{"formula": "rutile HfO2", "sg": "P42/mnm", "xc": "PBEsol", "ε(0)": 26.1, "experimental value": "HfO2 (phase not stated): static permittivity = 25 (gate dielectric)"}
{"formula": "LaScSi2O7", "sg": "C2, monoclinic", "xc": "PBE", "ε(0)": 12.7}
{"formula": "V4Co4Sn3Si", "sg": "P-43m, cubic", "xc": "PBE", "remark": "doubtful", "ε(0)": 50.1}
{"formula": "Al5GaAs4Sb2", "sg": "Cm, monoclinic", "xc": "PBE", "remark": "doubtful", "ε(0)": 13.2}
{"formula": "wolframite-type scandium tantalate", "xc": "PBEsol", "ε(0)": 23.3}
{"formula": "Ga4Al2P5N", "sg": "C2, monoclinic", "xc": "r2SCAN", "ε(0)": 11.6}
{"formula": "Al4As3P", "sg": "P-43m", "xc": "PBE", "ε(0)": 11.3}
{"formula": "HZO", "sg": "P-4m2, tetragonal", "xc": "PBEsol", "ε(0)": 56.3, "experimental value": "Hf0.5Zr0.5O2 (alloy, mixed orthorhombic/tetragonal): static permittivity = 36 (298 K, 10 nm ALD film, oxygen-rich (10 s ozone dose), 1 kHz, zero bias, small-signal capacitance)"}
{"formula": "rutile MgF2", "sg": "P42/mnm", "xc": "PBE", "ε(0)": 5.6, "experimental value": "static permittivity = 5.5"}
{"formula": "YScGeSiO7", "sg": "P1, triclinic", "xc": "PBEsol", "ε(0)": 11.1}
{"formula": "ZrTiO4", "sg": "I41/amd", "xc": "PBE", "ε(0)": 25.9, "experimental value": "ZrTiO4 (disordered (high-temperature form), Pbcn): static permittivity = 42.4 (ceramic, at 8.3 GHz, 94% dense, quenched, cation-disordered)"}
{"formula": "Sn2SiGeO8", "sg": "Imm2", "xc": "PBEsol", "ε(0)": 22.4}
{"formula": "SnSiO4", "sg": "Pmn21", "xc": "PBE", "ε(0)": 13.9}
{"formula": "HfTiGe2O8", "sg": "Immm, orthorhombic", "xc": "r2SCAN", "ε(0)": 33.1}
{"formula": "rock salt gallium nitride", "sg": "Fm-3m, cubic", "xc": "PBEsol", "remark": "doubtful", "ε(0)": 57.2, "experimental value": "GaN (2H, P63mc): static permittivity = 8.9"}
{"formula": "Zr2GeSiO8", "sg": "I-4, tetragonal", "xc": "PBEsol", "ε(0)": 17.1}
{"formula": "CdTiPAs", "sg": "R3m", "xc": "PBEsol", "remark": "doubtful", "ε(0)": 21.2}
{"formula": "Li2MgC2O6", "sg": "R-3, rhombohedral", "xc": "PBE", "ε(0)": 8.2}
{"formula": "B1 zinc oxide", "xc": "PBEsol", "ε(0)": 25.4, "experimental value": "ZnO (P63mc): static permittivity = 8.84"}
{"formula": "Hf3ZrO8", "sg": "P-42m, tetragonal", "xc": "PBEsol", "ε(0)": 60.8}
{"formula": "SrCaC2O6", "sg": "R-3, rhombohedral", "xc": "PBEsol", "ε(0)": 10.8}
{"formula": "BST50", "sg": "R3m, rhombohedral", "xc": "PBE", "ε(0)": 55.8, "experimental value": "Ba0.5Sr0.5TiO3 (alloy, cubic, Pm-3m): static permittivity = 1182 (ceramic, 298 K, at 1 kHz, submicron grains)"}
{"formula": "Zr3Si3N8", "sg": "Pm, monoclinic", "xc": "PBEsol", "ε(0)": 13.3}
{"formula": "Li2TaNbO6", "sg": "R3, rhombohedral", "xc": "PBE", "ε(0)": 23.5}